Simulation summary

hybrid DFT (HSE06) gives an In atom occupying a Ga lattice site paired with a Fe atom occupying a Ga lattice site (InGa–FeGa) in wurtzite gallium nitride (P63mc) (charge 0, spin 5/2, about Cs symmetry, nucleus: N with 2 Ga at 1.93 Å, 1 Fe at 1.95 Å and 1 In at 2.10 Å, 1.95 Å from the atom with the most spin) a principal ¹⁴N hyperfine value (smallest in size) of 4.67 MHz, a principal ¹⁴N hyperfine value (middle in size) of 5.12 MHz, a principal ¹⁴N hyperfine value (largest in size) of 7.60 MHz and a core-polarization part of the isotropic ¹⁴N hyperfine coupling of -1.60 MHz. DFT (r2SCAN) gives Ga on Al's site next to S on N's site in wurtzite AlN (P63mc) (charge +1) (remark: such values missed their lab check, which had only other elements) an initial-state Al 2p binding-energy shift from the perfect crystal (mean over 2 atoms 2.8 Å from the defect's centre, the lower in value of 2 sorts there) of 0.69 eV, an initial-state Al 2p binding-energy shift from the perfect crystal (one atom 2.8 Å from the defect's centre, the higher in value of 2 sorts there) of 0.77 eV, an initial-state Al 2p binding-energy shift from the perfect crystal (one atom 3.0 Å from the defect's centre) of 0.63 eV, an initial-state Al 2p binding-energy shift from the perfect crystal (one atom 3.2 Å from the defect's centre) of 0.40 eV, an initial-state Al 2p binding-energy shift from the perfect crystal (mean over 2 atoms 3.6 Å from the defect's centre) of 0.36 eV and an initial-state Al 2p binding-energy shift from the perfect crystal (one atom 3.8 Å from the defect's centre) of 0.29 eV.